First-principles data

- tetragonal Cr2W10N13 (space group P4/mbm, #127): DFT-r2SCAN E_form -0.47 eV/atom